Calculations on a Li_C center in 3C-silicon carbide (F4̄3m) (q = +1, spin moment 2 μB, Li relaxed off-site into an interstitial-vacancy-like configuration, without phonon-carrier scattering) with PBEsol (partly with r²SCAN force constants) + T-matrix and Boltzmann transport (remark: the same calculation in r2SCAN missed its lab check on dopants that give free carriers; the defect's scattering is probably a little low; leaves out scattering by the defect's spin or reorientation; may not be converged in the phonon mesh; from a small supercell, whose images affect the defect strongly; rough, as an atom is too loosely held to be harmonic; sensitive to a small gap between the defect's levels) yield a lattice contribution to the thermal conductivity at 300 K with 1 × 10¹⁷ defects per cm³ of 469 W/m·K, a lattice thermal conductivity (LTC) with 1 × 10^18 defects/cm^3 at T = 300 K of 416 W/m·K, a k_L (300 K, defect conc. 1e19 cm⁻³) of 254 W/m·K and a lattice heat conductivity for 1 × 10²⁰ defects per cubic centimetre at 300 K of 77.9 W/m·K.

Calculations on the aqueous cleavage of the Ge-Ge bond of Ge(GeH3)(OH)F-GeH3 (a cluster model of germanium) by OH⁻ (3 further explicit waters, etchant at 1 mol/L, associative path) with LC-ωPBE-D3(BJ)/SMD//B3LYP-D4 (remark: this method missed its lab check; the change with temperature is unreliable; ωB97M-V's barriers for Ge and SiGe are far above those from measured etch rates) yield a common logarithm of the transition-state theory (TST) rate per bond per second in 1 molar etchant at 80 °C of -0.2.